Computed values

We ran r2SCAN+rVV10 on the reaction Si(OH)(OtBu)3 → C12H27O4Si* + H* (by O-H scission; Si(OH)(OtBu)3 = tris(tert-butoxy)(hydroxy)silane) at a full inhibitor layer of aniline (bound by aniline → C6H6N* + ½ H2; 1.9 per nm²), less one molecule per cell, on Ru(0001) (clean surface) (in-plane cell area 1.57 nm²) (remark: not checked against measurements; other bonds change too) and found that its E(adsorbed products) − E(separated reactants) is -2.23 eV.
When the reaction O-[C3H9Si]* + Ta(NtBu)(NMe2)3 → O-Ta(NtBu)(NMe2)2* + [C3H9Si]NMe2 (Ta(NtBu)(NMe2)3 = (tert-butylimido)tris(dimethylamido)tantalum) at a full inhibitor layer of (dimethylamino)trimethylsilane (bound by SiMe3(NMe2) + H* → SiC3H9* + C2H7N; 2.8 per nm²) on amorphous SiO2 with 4.1 OH per nm² (1.45 nm² cell) is calculated with optB88-vdW//r2SCAN+rVV10 (remark: not checked against measurements; one patch of a glass that a learned potential made; the slab has a lower form), the E(adsorbed products) − E(separated reactants) is 0.28 eV and the energy of the separated products relative to the separated reactants is -0.26 eV.
We ran optB88-vdW//r2SCAN+rVV10 on the reaction Co(CO)3(NO) → Co(CO)2(NO)* + CO* on clean (100) surface of TiN (in-plane cell area 1.16 nm²) (remark: not checked against measurements; a structure isn't fully relaxed) and found that its energy change from isolated reactants to adsorbed products, surface annealed is -2.07 eV.
When the reaction O-H* + HfCl4 → O-HfCl3* + HCl at a full inhibitor layer of 1,3-dimethylimidazol-2-ylidene (bound by IMe + H* → C5H9N2*; 0.8 per nm²) on amorphous HfO₂ surface with an OH density of 6.7 nm⁻² (in-plane cell area 1.19 nm²) is calculated with rev-vdW-DF2//r2SCAN+rVV10 (remark: not checked against measurements; one patch of a glass that a learned potential made), the energy of the separated products relative to the separated reactants is -1.10 eV.
When the reaction MoO2Br2 → MoO2Br* + Br* at a full inhibitor layer of butanethiol (bound by BuSH → C4H9S* + ½ H2; 6.1 per nm²) on W(110) (clean surface) (in-plane cell area 1.48 nm²) is calculated with optB88-vdW//r2SCAN+rVV10 (remark: not checked against measurements; the inhibitors move aside, over an unknown barrier), the E(adsorbed products) − E(separated reactants) is -0.30 eV.
When the reaction RuO4 → RuO3* + O* on Cu(100), with half a layer of Cl in fourfold hollows (c(2×2)) (1.01 nm² cell) is calculated with r2SCAN+rVV10 (remark: not checked against measurements; other bonds change too), the energy change from isolated reactants to adsorbed products, surface annealed is -0.56 eV.
When the reaction C2F3O* + H2 → C2HF3O + H* at a full inhibitor layer of CF3COOH (bound by CF3COOH → C2OF3* + O* + ½ H2; 3.9 per nm²) on Mo(110) (clean surface) (in-plane cell area 1.54 nm²) is calculated with rev-vdW-DF2//r2SCAN+rVV10 (remark: r2SCAN+rVV10 missed its lab check on layers' densities and losses), the E(adsorbed products) − E(separated reactants) is -0.53 eV, the energy of the separated products relative to the separated reactants is 1.19 eV and the product desorption energy is 1.72 eV.
When the reaction N-H* + Ru(EtCp)2 → N-Ru(EtCp)* + EtCpH (Ru(EtCp)2 = bis(ethylcyclopentadienyl)ruthenium) at a full inhibitor layer of 1,2-ethanedithiol (bound by ethanedithiol + NH2* → C2H5S2* + NH3; 3.4 per nm²) on amorphous Si₃N₄, surface groups: 4.3 NH₂/nm² + 4.3 NH/nm² (in-plane cell area 1.16 nm²) is calculated with rev-vdW-DF2//r2SCAN+rVV10 (remark: not checked against measurements; its edge-sharing tetrahedra may be unusually reactive; one patch of a glass that a learned potential made; the reference layer relaxed to a lower form; the slab has a lower form), the E(adsorbed products) − E(separated reactants) is 2.07 eV.
When the reaction Ge-H* + MoCl5 → Ge-MoCl4* + HCl on 2×1-reconstructed Ge(100) with both atoms of each dimer terminated by one H apiece (in-plane cell area 1.28 nm²) is calculated with r2SCAN+rVV10 (remark: not checked against measurements), the E(adsorbed products) − E(separated reactants) is -0.80 eV, the energy of the separated products relative to the separated reactants is -0.55 eV and the product desorption energy is 0.25 eV.
When the reaction O-H* + MoO2Cl2 → O-MoO2Cl* + HCl at a full inhibitor layer of trimethoxy(phenyl)silane (bound by SiPh(OMe)3 + H* → SiC8H11O2* + CH4O; 1.8 per nm²), less one molecule per cell, on amorphous Al2O3 with 7.2 OH per nm² (1.11 nm² cell) is calculated with r2SCAN+rVV10 (remark: not checked against measurements; one patch of a glass that a learned potential made; the slab has a lower form), the E(adsorbed products) − E(separated reactants) is -1.08 eV and the energy of the separated products relative to the separated reactants is -0.77 eV.
When the reaction O-H* + MoCl5 → O-MoCl4* + HCl at a full inhibitor layer of trimethoxy(propyl)silane (bound by Si(nPr)(OMe)3 + H* → SiC5H13O2* + CH4O; 2.0 per nm²) on amorphous WO3 with 4.1 OH per nm² (a model of tungsten's native oxide) (1.46 nm² cell) is calculated with rev-vdW-DF2//r2SCAN+rVV10 (remark: not checked against measurements; a surface atom is drawn up, over an unknown barrier; one patch of a glass that a learned potential made), the E(adsorbed products) − E(separated reactants) is -0.31 eV and the energy of the separated products relative to the separated reactants is 0.38 eV.
We ran rev-vdW-DF2//r2SCAN+rVV10 on the reaction [C4H9O3P]H* + Hf(NMe2)4 → [C4H9O3P]Hf(NMe2)3* + HNMe2 (Hf(NMe2)4 = tetrakis(dimethylamido)hafnium) at a full inhibitor layer of butylphosphonic acid (bound by BuPO3H2 + OH* → PC4H10O3* + H2O; 3.4 per nm²), less one molecule per cell, on amorphous MoO₃, OH coverage 4.1 nm⁻² (native MoOx model) (in-plane cell area 1.46 nm²) (remark: not checked against measurements; may be too low, as electrons probably enter the slab's coarsely sampled conduction band; one patch of a glass that a learned potential made; the reference layer relaxed to a lower form) and found that its E(adsorbed products) − E(separated reactants) is -2.84 eV.
When the reaction O-[C6H11]* + Ru(EtCp)2 → O-Ru(EtCp)* + [C6H11]EtCp* (Ru(EtCp)2 = bis(ethylcyclopentadienyl)ruthenium) at a full inhibitor layer of 3-hexyne (bound by hexyne + H* → C6H11*; 2.8 per nm²), less one molecule per cell, on (0001) surface of wurtzite CoO bearing 5.7 bridging OH groups per square nanometre, representing cobalt native oxide (in-plane cell area 1.40 nm²) is calculated with optB88-vdW//r2SCAN+rVV10 (remark: not checked against measurements; this method nearly closes the oxide's gap), the E(adsorbed products) − E(separated reactants) is 0.66 eV.
We ran r2SCAN+rVV10 on the reaction MoO2Cl2 → MoO2Cl* + Cl* at a full inhibitor layer of (dimethylamino)trimethylsilane (bound by SiMe3(NMe2) → SiC5H14N* + ½ H2; 2.0 per nm²), less one molecule per cell, on Rh(111) (clean surface) (in-plane cell area 0.99 nm²) (remark: not checked against measurements; r2SCAN+rVV10's magnetism here may be an artefact) and found that its E(adsorbed products) − E(separated reactants) is -3.07 eV.
We ran optB88-vdW//r2SCAN+rVV10 on the reaction [C2H3O2]* + MoO2Cl2 → Cl* + [C2H3O2]MoO2Cl* at a full inhibitor layer of acetic acid (bound by AcOH → C2H3O2* + ½ H2; 5.2 per nm²) on distorted bare cubic TaN(100) surface (in-plane cell area 1.54 nm²) (remark: not checked against measurements; in the adsorbed product the ligand only bridges to the surface; its electronic state is in doubt; the ideal slab's distortion is peculiar to this cell) and found that its E(adsorbed products) − E(separated reactants) is -0.65 eV.
We ran rev-vdW-DF2//r2SCAN+rVV10 on the reaction Si-H* + MoO2(acac)2 → Si-(MoO2(acac)2·H)* (MoO2(acac)2 = bis(acetylacetonato)dioxomolybdenum) on 2×1-reconstructed Si(100) with both atoms of each dimer terminated by one H apiece (in-plane cell area 2.36 nm²) (remark: not checked against measurements; the path was followed in a higher electronic state) and found that its E(adsorbed products) − E(separated reactants) is -1.16 eV.